DFT results

compound	symmetry	system	functional	surface energy [J m⁻²]
Cr2Ti3N5	No. 12	(100) face, slab thickness = 12.8 Å	PET-OMat-S (machine-learned potential)	2.25